Task: estimate the DFT-r2SCAN result for ordered Zr$_{0.5}$Ti$_{0.5}$ (No. 187).
Answer: E$_{coh}$ per atom 5.13 eV/atom

Task: estimate the DFT-r2SCAN result for TiMn$_{3}$N (No. 129).
Answer: E$_{coh}$ per atom 4.55 eV/atom